Computed values

Q: What does r2SCAN+rVV10 give for wurtzite BeTe [No. 186]?
A: The mean atomic volume is 22.4 Å³/atom.

Q: What does r²SCAN give for a (213̄0) slab of GdFeNi₄ [No. 191]?
A: The surface energy σ is 2.03 J m⁻².

Q: What does Meep, on r2SCAN+rVV10 with the gap of HSE06 give for Pb₁₀Hf₃Sn₇O₃₀ [No. 146]?
A: The wire-grid extinction ratio (ER) at λ = 193 nm is 55.0 dB and the wire-grid transmission for the passed polarisation at 193 nm is 28 %.

Task: estimate the r²SCAN result for Sr₃Ge₂O₇ [No. 139] (temperature: 300).
Answer: r2SCAN-BTE phonon thermal conductivity at 300 K, maximised over all directions 9.07 W m-1 K-1, average LTC at 300 K excluding isotope scattering, from r2SCAN Boltzmann transport calculations 7.80 W m-1 K-1, Γ_4ph/Γ_total of heat-carrying phonons at 300 K (r2SCAN, BTE) 6.0 %, Λ50 at 300 K (phonon BTE, r2SCAN) 32.1 nm, BTE-calculated LTC along the a axis at 300 K using r2SCAN 9.07 W m-1 K-1 and κ_lat,b (300 K, BTE, r2SCAN) 9.07 W m-1 K-1

Q: What does r²SCAN give for a (111) slab of Sc₃HfTc₂Al₂ [No. 224]?
A: The surface energy σ is 1.96 J m⁻².

Q: What does r2SCAN+rVV10 give for AgTaO3 [R-3c]?
A: The bulk modulus is 202 GPa.

Task: estimate the r²SCAN result for V7Fe17Ga4Al4 [I4/mmm].
Answer: shear modulus G 97 GPa and E-modulus 241 GPa

Task: estimate the r²SCAN result for ZnBe₂S₃ [No. 44].
Answer: net magnetic moment μ 0.00 μ_B/atom

Q: What does HSE06 give for Cs2WO3(TeO3) [P213]?
A: The enthalpy of formation is -1.74 eV/atom.

Q: What does isotropic Eliashberg theory in r2SCAN give for Tb₃Al [No. 221]?
A: The r2SCAN-based critical temperature within the isotropic Migdal–Eliashberg formalism is 4.2 K.

Task: estimate the G0W0 from r2SCAN result for ordered Mg₀.₅Zn₀.₅O [No. 166].
Answer: direct QP gap minus fundamental QP gap (G_0W_0 from r2SCAN) 0.44 eV

Q: What does r²SCAN give for TaCo₃ [No. 194]?
A: The maximum magnetic moment on an individual atom is 1.10 μ_B, the net magnetization is 0.00 T, the Fermi-level spin polarization magnitude is 0.00 % and the energy by which FM order is favored over the best competing order is -5 meV per magnetic atom.

Q: What does r2SCAN with the coupling to phonons give for HfZr₂Pd [No. 63]?
A: The electronic specific heat coefficient γ calculated with r2SCAN is 15.16 mJ/(mol K²).

Q: What does r2SCAN+rVV10 give for MgCd2As2 [I41/acd]?
A: The bulk modulus is 55 GPa.

Q: What does r2SCAN+U give for Cu₃VO₄ [No. 121]?
A: The mean atomic volume is 11.5 Å³/atom.

Q: What does r²SCAN give for PbHfTiSnO₆ [No. 160]?
A: The calculated density is 8.00 g/cm³, the energy relative to competing phases is 98 meV atom⁻¹ and the cohesive energy (E_coh) is 6.02 eV/atom.

Q: What does r²SCAN give for a (311) slab of NaCl-type ScO?
A: The surface energy σ is 1.19 J m⁻².

Task: estimate the r2SCAN's bands fitted to HSE06's (with spin-orbit coupling) result for Cs₂NiTe₂ [No. 65] (temperature: 600, bands: hse06, doping: 21).
Answer: HSE06+SOC band gap of the bands used (negative for band overlap) 1.40 eV

Task: estimate the r2SCAN+rVV10 result for a (112̄2) slab of KBa₆Ag₃Te₁₄ [No. 193].
Answer: surface energy σ 0.53 J m⁻²

Q: What does r2SCAN+rVV10 give for C₁₇H₅₀Br [No. 1]?
A: The mean atomic volume is 8.9 Å³/atom.

Task: estimate the r²SCAN result for MgTa₃N₄ [No. 194].
Answer: enthalpy of formation -1.32 eV/atom

Q: What does r2SCAN+rVV10 give for CdBe₄Te₅ [No. 82]?
A: The net magnetic moment μ is 0.00 μ_B/atom.

Q: What does HSE06 give for Ag₂MgTe₂ [No. 43] (carriers: both)?
A: The smallest vertical energy difference, up to 5 eV, between the electron band and the next band near the conduction band edge in HSE06 is 0.31 eV, the hole mass mh along the lowest-mass direction with the HSE06 hybrid functional is 0.28 m_0, the mh* in the heaviest direction (HSE06) is 0.71 m_0, the assured hole density-of-states effective mass (HSE06) is 0.46 m_0, the hole Fermi surface complexity factor (HSE06) is 1.0 and the assured HSE06 complexity factor for holes is 1.0.

Task: estimate the r2SCAN+rVV10 result for TlGeTe2 [P21/c].
Answer: calculated density 6.24 g/cm³, energy relative to competing phases 25 meV atom⁻¹ and cohesive energy (E_coh) 3.03 eV/atom